Crystal & Symmetry & Case & Functional & Remark & Equilibrium activation energy of diffusion by W vacancies, from its most stable site (W-rich) [eV] & Equilibrium activation energy of diffusion by W vacancies, from its most stable site (C-rich) [eV] \\
\hline
WC & P-6m2 & dissolved Mg, rich limits set by the pure elements or spontaneous vacancies, ignoring other compounds & r2SCAN meta-GGA & this method missed its lab check; may not be converged with the cell's size; this route is in doubt & 9.30 & 8.84 \\